First-principles data

According to HSE06-D3(BJ)//r²SCAN+rVV10 with a ωB97M-V cluster correction, the reaction O-H* + ZrCp(NMe2)3 → O-Zr(NMe2)3* + CpH (first ligand exchange) on α-cristobalite SiO₂(101) at a hydroxyl coverage of 4.9 nm⁻² (one OH per silanol Si) (1.63 nm² surface cell) (remark: not checked against measurements; includes a rearrangement after desorption; other bonds change too) has a desorption energy of the gaseous product of -0.69 eV.